Compound  Case  Method  Remark  Hf 4f7/2 binding energy (referenced to the vacuum level of the adsorbate-free surface, calibrated to one measured line) [eV]
amorphous HfO2 with 6.7 F per nm²  surface Hf atom (bonded to 4 O and 2 F, and to O of the adsorbate; 3.3 Å below the adsorbate-free surface's top heavy atom) beside intact adsorbed H2O2, coverage 0.84 per nm²  r2SCAN ΔSCF on r2SCAN+rVV10 geometries  its lab check passed, but had no case like this; one small patch, and a learned potential made the glass; the surface is metastable, as it has a lower form; its calibration, in a metal, may not carry over; a bond of the surface opens; less sure for a transition metal in a compound  22.71